Calculated properties

r2SCAN+U predicts that CrMoO6Sr2 (C2/m) has an average second-order on-site IFC of Sr atoms of 98 N/m, an average second-order on-site IFC of Cr atoms of 349 N/m, an average second-order on-site IFC of Mo atoms of 527 N/m and an average second-order on-site IFC of O atoms of 196 N/m.
r2SCAN+U gives Mn2CrV3(PO4)6 (P1) an average second-order on-site IFC of Mn atoms of 104 N/m, an average second-order on-site IFC of Cr atoms of 380 N/m, an average second-order on-site IFC of V atoms of 390 N/m, an average second-order on-site IFC of P atoms of 968 N/m and an average second-order on-site IFC of O atoms of 348 N/m.
r2SCAN+rVV10 predicts that Cs2GeCl6 (cesium hexachlorogermanate) (Fm-3m) has an average second-order on-site IFC of Cs atoms of 33 N/m, an average second-order on-site IFC of Ge atoms of 213 N/m and an average second-order on-site IFC of Cl atoms of 76 N/m.
DFT (r2SCAN) predicts that PdSe2 (Pa-3) has an average second-order on-site IFC of Pd atoms of 85 N/m and an average second-order on-site IFC of Se atoms of 105 N/m.
DFT (r2SCAN) gives GaN5Sr6 (P63/mcm) an average second-order on-site IFC of Sr atoms of 103 N/m, an average second-order on-site IFC of Ga atoms of 279 N/m and an average second-order on-site IFC of N atoms of 122 N/m.
r2SCAN+U gives Suzuki phase Cl8MnNa6 an average second-order on-site IFC of Na atoms of 36 N/m, an average second-order on-site IFC of Mn atoms of 85 N/m and an average second-order on-site IFC of Cl atoms of 50 N/m.
DFT (r2SCAN) gives BiCu2F6 (C2/m) an average second-order on-site IFC of Bi atoms of 157 N/m, an average second-order on-site IFC of Cu atoms of 132 N/m and an average second-order on-site IFC of F atoms of 73 N/m.
DFT (r2SCAN) predicts that FeRh2Se4 (C2/m) has an average second-order on-site IFC of Fe atoms of 60 N/m, an average second-order on-site IFC of Rh atoms of 200 N/m and an average second-order on-site IFC of Se atoms of 137 N/m.
DFT (r2SCAN) gives La2MgNbO6 (P21/c) an average second-order on-site IFC of La atoms of 169 N/m, an average second-order on-site IFC of Mg atoms of 170 N/m, an average second-order on-site IFC of Nb atoms of 396 N/m and an average second-order on-site IFC of O atoms of 156 N/m.
r2SCAN+rVV10 predicts that Ag2Se4SnSr (I222) has an average second-order on-site IFC of Ag atoms of 56 N/m, an average second-order on-site IFC of Sr atoms of 36 N/m, an average second-order on-site IFC of Sn atoms of 200 N/m and an average second-order on-site IFC of Se atoms of 99 N/m.
r2SCAN+rVV10 gives Bi2Pb2Se5 (P-3m1) an average second-order on-site IFC of Pb atoms of 53 N/m, an average second-order on-site IFC of Bi atoms of 81 N/m and an average second-order on-site IFC of Se atoms of 68 N/m.
DFT (r2SCAN) gives AlMnS7Sm3 (P63) an average second-order on-site IFC of Sm atoms of 118 N/m, an average second-order on-site IFC of Mn atoms of 79 N/m, an average second-order on-site IFC of Al atoms of 217 N/m and an average second-order on-site IFC of S atoms of 120 N/m.
r2SCAN+rVV10 predicts that Ba6SeTe5 (C2/m) has an average second-order on-site IFC of Ba atoms of 60 N/m, an average second-order on-site IFC of Te atoms of 58 N/m and an average second-order on-site IFC of Se atoms of 46 N/m.
DFT (r2SCAN) gives Cs2B12Cl12 (cesium dodecachlorododecaborate) (R-3) an average second-order on-site IFC of Cs atoms of 17 N/m, an average second-order on-site IFC of B atoms of 381 N/m and an average second-order on-site IFC of Cl atoms of 131 N/m.
r2SCAN+U predicts that CoP2O6 (cobalt metaphosphate) (C2/c) has an average second-order on-site IFC of Co atoms of 188 N/m, an average second-order on-site IFC of P atoms of 1011 N/m and an average second-order on-site IFC of O atoms of 392 N/m.
r2SCAN+U gives Na14Mn2O9 (P-3) an average second-order on-site IFC of Na atoms of 68 N/m, an average second-order on-site IFC of Mn atoms of 165 N/m and an average second-order on-site IFC of O atoms of 110 N/m.
DFT (r2SCAN) predicts that C2MgNa2O6 (R-3) has an average second-order on-site IFC of Na atoms of 56 N/m, an average second-order on-site IFC of Mg atoms of 164 N/m, an average second-order on-site IFC of C atoms of 911 N/m and an average second-order on-site IFC of O atoms of 398 N/m.
DFT (r2SCAN) predicts that RbGe3TaO9 (P-6c2) has an average second-order on-site IFC of Rb atoms of 27 N/m, an average second-order on-site IFC of Ge atoms of 600 N/m, an average second-order on-site IFC of Ta atoms of 532 N/m and an average second-order on-site IFC of O atoms of 285 N/m.
DFT (r2SCAN) gives La4Pb3 (I-43d) an average second-order on-site IFC of La atoms of 68 N/m and an average second-order on-site IFC of Pb atoms of 72 N/m.
r2SCAN+U predicts that FeO6Y3 (Cmc21) has an average second-order on-site IFC of Y atoms of 233 N/m, an average second-order on-site IFC of Fe atoms of 344 N/m and an average second-order on-site IFC of O atoms of 180 N/m.
r2SCAN+U+rVV10 gives Al2VCl8 (C2/c) an average second-order on-site IFC of Al atoms of 261 N/m, an average second-order on-site IFC of V atoms of 146 N/m and an average second-order on-site IFC of Cl atoms of 104 N/m.
r2SCAN+U predicts that Ni2O6ScTa (R3) has an average second-order on-site IFC of Ni atoms of 185 N/m, an average second-order on-site IFC of Sc atoms of 246 N/m, an average second-order on-site IFC of Ta atoms of 479 N/m and an average second-order on-site IFC of O atoms of 214 N/m.
DFT (r2SCAN) predicts that scheelite-type LuVO4 (I41/a) has an average second-order on-site IFC of Lu atoms of 195 N/m, an average second-order on-site IFC of V atoms of 711 N/m and an average second-order on-site IFC of O atoms of 239 N/m.
DFT (r2SCAN) predicts that MgZn2-type Be2Cr has an average second-order on-site IFC of Cr atoms of 189 N/m and an average second-order on-site IFC of Be atoms of 165 N/m.